Simulation summary

## ε-W<sub>2</sub>C, tungsten-site cadmium, on 1 of 18 sublattice sites
LDA results
N(E) within ~0.4 eV of E<sub>F</sub>: 0.490 states/eV per atom

## PtMg<sub>11</sub>Sr [C2/m], strontium-site calcium, on 1 of 4 sublattice sites
r²SCAN results
N(E) within ~0.4 eV of E<sub>F</sub>: 0.462 states/eV per atom

## AlCu<sub>4</sub>Y<sub>2</sub>Ge<sub>3</sub> [C222], germanium-site zinc (5-fold site), on 1 of 9 sublattice sites
HSE results
N(E) within ~0.4 eV of E<sub>F</sub>: 0.265 states/eV per atom

## Al<sub>4</sub>MoTi [Imma]
GGA-PBEsol results
N(E) within ~0.4 eV of E<sub>F</sub>: 0.601 states/eV per atom
degree of spin polarisation around E<sub>F</sub>: 1.15 %
highest spin moment of any atom: 0.075 Bohr magnetons

## Ta3NbV6Si6 [Amm2], Pb substituting for V (14-fold site), 8.33% Pb
HSE results
N(E) within ~0.4 eV of E<sub>F</sub>: 0.454 states/eV per atom

## InCuMg<sub>2</sub>Ba [Fmm2]
GGA-PBEsol results
remark: doubtful: the cell's symmetry or starting geometry may have kept it from a lower structure
N(E) within ~0.4 eV of E<sub>F</sub>: 0.739 states/eV per atom

## CrPrO<sub>4</sub> [I4<sub>1</sub>/amd]
v2-sregTM results
N(E) within ~0.4 eV of E<sub>F</sub>: 0.753 states/eV per atom
degree of spin polarisation around E<sub>F</sub>: 99.99 %
highest spin moment of any atom: 1.772 Bohr magnetons

## Au<sub>6</sub>Ba<sub>2</sub>Ge<sub>3</sub> [P31m], neutral interstitial gold, supercell of 33 atoms
r2SCAN+SOC results
N(E) within ~0.4 eV of E<sub>F</sub>: 0.355 states/eV per atom

## ZrCrTa2C4 [C2/m]
r2SCAN+rVV10 results
N(E) within ~0.4 eV of E<sub>F</sub>: 0.200 states/eV per atom
degree of spin polarisation around E<sub>F</sub>: -23.32 %
highest spin moment of any atom: 2.429 Bohr magnetons

## Ca2Zn3Ga4Al [P-4m2], Ge substituting for Al, 1 in 4
r²SCAN results
N(E) within ~0.4 eV of E<sub>F</sub>: 0.273 states/eV per atom

## Hf3PtCu2Zn3 [P31m]
r²SCAN results
N(E) within ~0.4 eV of E<sub>F</sub>: 0.647 states/eV per atom

## Hf6CN [P312]
WC results
N(E) within ~0.4 eV of E<sub>F</sub>: 0.704 states/eV per atom

## purple plague (Al<sub>2</sub>Au), aluminum-site magnesium, on 1 of 32 sublattice sites
HSE results
remark: doubtful
N(E) within ~0.4 eV of E<sub>F</sub>: 0.307 states/eV per atom

## RhCaGeSi<sub>2</sub> [I4mm], neutral calcium vacancy, supercell of 25 atoms
GGA-PBEsol results
N(E) within ~0.4 eV of E<sub>F</sub>: 0.423 states/eV per atom

## Y6GaAs2Se3 [C2/m]
HSE03 results
N(E) within ~0.4 eV of E<sub>F</sub>: 0.256 states/eV per atom

## IrMgP [P2<sub>1</sub>/c], iridium-site platinum, on 1 of 8 sublattice sites
r²SCAN results
N(E) within ~0.4 eV of E<sub>F</sub>: 0.210 states/eV per atom

## Ir<sub>5</sub>CrMo<sub>2</sub> [Amm2], neutral chromium antisite on the molybdenum site (next to 2 Cr, 8 Ir and 2 Mo), supercell of 32 atoms
r2SCAN+rVV10 results
N(E) within ~0.4 eV of E<sub>F</sub>: 0.672 states/eV per atom

## L12 Pt3In [Pm-3m], Bi substituting for Pt, 4.17% Bi
r²SCAN results
N(E) within ~0.4 eV of E<sub>F</sub>: 0.483 states/eV per atom

## RhLaMgGe<sub>2</sub> [I-4m2], lanthanum-site barium, on 1 of 5 sublattice sites
AM05+SOC results
N(E) within ~0.4 eV of E<sub>F</sub>: 0.598 states/eV per atom

## Nb<sub>5</sub>Ba<sub>2</sub>O<sub>9</sub> [P4/mmm], niobium-site iron (4-fold site), on 1 of 10 sublattice sites
GGA-PBEsol results
N(E) within ~0.4 eV of E<sub>F</sub>: 0.250 states/eV per atom
degree of spin polarisation around E<sub>F</sub>: -7.43 %
total spin magnetic moment of the cell: 2.29 Bohr magnetons
highest spin moment of any atom: 2.349 Bohr magnetons

## Ni<sub>2</sub>YGeP [I4mm]
GGA-PBEsol results
N(E) within ~0.4 eV of E<sub>F</sub>: 0.517 states/eV per atom

## Cu<sub>3</sub>PtSr<sub>2</sub>As<sub>4</sub> [P-4m2]
rev-vdW-DF2 results
N(E) within ~0.4 eV of E<sub>F</sub>: 0.395 states/eV per atom

## Nb14VPt [P4/mmm]
HSE12s results
N(E) within ~0.4 eV of E<sub>F</sub>: 0.936 states/eV per atom

## VFeCoGa [F-43m]
WC results
N(E) within ~0.4 eV of E<sub>F</sub>: 0.858 states/eV per atom
degree of spin polarisation around E<sub>F</sub>: 45.50 %
highest spin moment of any atom: 0.552 Bohr magnetons

## ordered W<sub>0.875</sub>Mo<sub>0.125</sub> [R-3m], molybdenum-site niobium, on 1 of 4 sublattice sites
HSE results
N(E) within ~0.4 eV of E<sub>F</sub>: 0.327 states/eV per atom

## Al<sub>5</sub>Mo [P6<sub>3</sub>22]
LDA results
N(E) within ~0.4 eV of E<sub>F</sub>: 0.190 states/eV per atom

## Ag<sub>4</sub>Sc<sub>3</sub>Ge<sub>2</sub> [P31m], neutral silver vacancy (12-fold site), supercell of 27 atoms
r²SCAN results
N(E) within ~0.4 eV of E<sub>F</sub>: 0.496 states/eV per atom

## AlPt<sub>4</sub>Sr<sub>2</sub>Ge<sub>3</sub> [P-4m2], germanium-site indium (4-fold site), on 1 of 12 sublattice sites
r2SCAN+SOC results
N(E) within ~0.4 eV of E<sub>F</sub>: 0.512 states/eV per atom

## EuLiPSe<sub>4</sub> [Ama2], neutral phosphorus vacancy, supercell of 28 atoms
r²SCAN results
N(E) within ~0.4 eV of E<sub>F</sub>: 0.799 states/eV per atom
degree of spin polarisation around E<sub>F</sub>: 97.68 %
total spin magnetic moment of the cell: 27 Bohr magnetons
highest spin moment of any atom: 6.763 Bohr magnetons

## YIrZn [P31m]
GGA-PBEsol results
N(E) within ~0.4 eV of E<sub>F</sub>: 0.473 states/eV per atom

## PtRh<sub>2</sub>Mg [P4/mmm], neutral magnesium vacancy, supercell of 32 atoms
GGA-PBEsol results
N(E) within ~0.4 eV of E<sub>F</sub>: 0.977 states/eV per atom

## Ni2CuSn [Pmmm]
LDA results
N(E) within ~0.4 eV of E<sub>F</sub>: 0.574 states/eV per atom